Task: estimate the r²SCAN result for CaBe5As4 in P-3m1.
Answer: formation energy from the elements -0.37 eV atom⁻¹